Calculated properties

Within r²SCAN+rVV10, ScTe₈Y₆ in Fm-3m, cubic is found to have a density of states at the Fermi level with spin-orbit coupling of 0.46 per eV per atom.
Within r²SCAN+rVV10, Sn3Te2Se in Immm is found to have a reflectivity at 450 nm of 69 %, a reflectivity at 550 nm of 72 %, a reflectivity at 633 nm of 72 % and a reflectivity at 650 nm of 71 %.
Within r2SCAN meta-GGA, CrNbPd₁₄ in P4/mmm, tetragonal is found to have a net spin moment of 0.0 μB per atom.
Within HSE06 hybrid DFT, Bi₁₂NiO₂₀ in C2, monoclinic is found to have a calculated Eg^dir of 0.57 eV.
K₃LiS₈U₃ in R-3m, rhombohedral was studied in r²SCAN+rVV10, where its magnitude of ms(U) with SOC equals 1.77 μB and its total spin moment (SOC included) equals 5.67 μB per formula unit.
Nb₂PdRu in P4/mmm, tetragonal was studied in r2SCAN meta-GGA, where its worst-axis ρ0λ equals 6.57 ×10⁻¹⁶ Ω m².
AuIn₃La₄ in P4/mmm, tetragonal was studied in r2SCAN meta-GGA, where its absorptive part of the interband relative permittivity at 3 eV equals 8.7 and its absorptive part of the interband relative permittivity at 5 eV equals 7.1.
BiSe2 in C2/m was studied in r²SCAN+rVV10, where its elastic stiffness C11 equals 91.1 GPa, its elastic stiffness C12 equals 33.3 GPa, its elastic stiffness C13 equals 17.2 GPa, its elastic stiffness C22 equals 71.9 GPa, its elastic stiffness C23 equals 12.0 GPa and its elastic stiffness C33 equals 34.3 GPa.
Bi₂ScTiZr₂ in I4mm, tetragonal was studied in r2SCAN meta-GGA, where its net spin moment equals 0.0 μB per atom.
Within r2SCAN meta-GGA, B₄O₉Sn₃ in P2₁/c, monoclinic is found to have an E_hull of 0.0 meV per atom, an E_coh per atom of 5.90 eV/atom, a mass per unit volume of 4.26 g/cm3 and a formation energy with SOC of -2.137 eV/atom.
Ba₃Cu₂Ga₂ in C2/m, monoclinic was studied in r2SCAN meta-GGA, where its mean net atomic charge of Ba from Bader analysis equals 1.12 e, its mean net atomic charge of Cu from Bader analysis equals -0.71 e and its mean net atomic charge of Ga from Bader analysis equals -0.97 e.
Ba2GeAs2 in P21/c was studied in r²SCAN+rVV10 shifted to the HSE06 gap, where its calculated absorption edge offset above Eg equals 0.29 eV, its optical absorption edge at 10 μm⁻¹ (direct transitions only) equals 1.60 eV, its linear absorption coefficient (direct transitions, 589 nm) equals 20 per μm and its ideal solar cell efficiency η (thickness L = 0.5 μm, direct absorption) equals 22.9 %.
Within r2SCAN meta-GGA, CrNi₂Se₄ in P-1, triclinic is found to have a Ni 3d partial density of states at the Fermi level per eV per Ni atom of 0.40, a Cr 3d partial density of states at the Fermi level per eV per Cr atom of 0.25 and a Se 4p partial density of states at the Fermi level per eV per Se atom of 0.37.
MgMnHfS4 in Imma was studied in r2SCAN meta-GGA, where its spacing between the uppermost valence band and the next one of like spin equals 0.00 eV.
Within r²SCAN+U, BaCeI₄ in C2/c, monoclinic is found to have a Pugh's ratio B/G of 1.80, a speed of sound (longitudinal) of 2.60 km/s, a transverse sound velocity of 1.47 km/s, an average speed of sound of 1.64 km/s, a Debye temperature of 140 K and a glass limit of κ_lat of 0.25 W m⁻¹ K⁻¹.
Within r²SCAN+rVV10, C₁₀H₁₈CuN₄O₁₄P₄ in P-1, triclinic is found to have an E_hull of 211 meV per atom, an E_coh per atom of 4.69 eV/atom and a mass per unit volume of 2.10 g/cm3.
Within r2SCAN meta-GGA, Nd₇Pt₃ in P6₃mc, hexagonal is found to have a mean net atomic charge of Nd from Bader analysis of 0.95 e and a mean net atomic charge of Pt from Bader analysis of -2.21 e.
AcMo₂O₇Rb in P4/mmm, tetragonal was studied in r²SCAN+U, where its E_hull equals 8 meV per atom, its mass per unit volume equals 6.14 g/cm3 and its formation energy with SOC equals -2.541 eV/atom.
Within HSE06 hybrid DFT, tungsten bronze Ba₃Nb₄O₁₅Zr in P4bm, tetragonal is found to have a calculated energy band gap of 3.7 eV.
As₂CaCuNi in I-4m2, tetragonal was studied in r2SCAN meta-GGA, where its CIELAB lightness L* equals 73, its CIELAB a* equals 1, its colour coordinate b* equals 9 and its C*ab equals 9.
As₂Fr₃O₈Y in P-3m1, trigonal was studied in r2SCAN meta-GGA, where its mh* (ab plane) equals 8.8 m₀ and its hole effective mass along the c axis equals 4.1 m₀.
Within r²SCAN+U, FeKO₃Yb in Cmcm, orthorhombic is found to have a first-neighbor distance r(Fe–O) of 1.89 Å, a first-neighbor distance r(Yb–O) of 2.25 Å and a first-neighbor distance r(K–O) of 2.82 Å.
Fr₂I₆NaPu in Fm-3m, cubic was studied in r²SCAN+U, where its electron occupation of the 6d subshell per plutonium atom equals 2.1, its electron occupation of the 5f subshell per plutonium atom equals 5.3, its mean energy of the filled plutonium 5f states measured from the valence band edge equals -0.70 eV, its electron occupation of the 5p subshell per iodine atom equals 5.5 and its mean energy of the filled iodine 5p states measured from the valence band edge equals -1.30 eV.
O₆RbScSe₂ in P6₃mc, hexagonal was studied in r2SCAN meta-GGA, where its elastic stiffness C11 equals 142 GPa, its elastic stiffness C12 equals 46.9 GPa, its elastic stiffness C13 equals 18.4 GPa, its elastic stiffness C33 equals 26.4 GPa and its elastic stiffness C44 equals 13.4 GPa.
Within r2SCAN meta-GGA, LiP₂ in P2₁/c, monoclinic is found to have a mean atomic volume of 19 Å3/atom.
Within r2SCAN meta-GGA, Cd₃O₆Te in R-3, rhombohedral is found to have an electron occupation of the 4d subshell per cadmium atom of 9.9, a mean energy of the filled cadmium 4d states measured from the valence band edge of -6.29 eV, an electron occupation of the 5s subshell per tellurium atom of 0.7, a mean energy of the filled tellurium 5s states measured from the valence band edge of -9.53 eV, an electron occupation of the 5p subshell per tellurium atom of 1.2 and a mean energy of the filled tellurium 5p states measured from the valence band edge of -5.17 eV.
CaPt2Zn5 in Immm was studied in r2SCAN meta-GGA, where its absorptive part of the interband relative permittivity at 3 eV equals 6.8 and its absorptive part of the interband relative permittivity at 5 eV equals 4.9.
Within r²SCAN+rVV10, PaRb₂Se₄Sr in P2/m, monoclinic is found to have an electron effective mass mn* (density of states) of 7.7 m₀, an effective DOS Nc (T = 300 K) of 5.3e+20 cm⁻³, an energy difference from the first conduction band to the next with the same spin of 0.08 eV, a hole density-of-states effective mass of 24 m₀, a VB effective density of states at 300 K of 2.9e+21 cm⁻³ and a spacing between the uppermost valence band and the next one of like spin of 1.45 eV.
PaRbS₄Sn in Imma, orthorhombic was studied in r²SCAN+rVV10, where its VB1–VB2 splitting equals 0.81 eV.
PdScSn in P-62m, hexagonal was studied in r2SCAN meta-GGA, where its worst-axis ρ0λ equals 22.8 ×10⁻¹⁶ Ω m².
Within HSE06 hybrid DFT, Ca₃MnO₄ in Cmmm, orthorhombic is found to have a calculated energy band gap of 4.4 eV.
Within r²SCAN+rVV10, BaPb3Te4 in Cmmm is found to have an electron effective mass mn* (density of states) of 0.31 m₀, an effective DOS Nc (T = 300 K) of 4.3e+18 cm⁻³, a ΔE to next CB of 0.06 eV, a hole effective mass mh* of 0.53 m₀, a hole density-of-states effective mass of 1.3 m₀ and a VB effective density of states at 300 K of 3.8e+19 cm⁻³.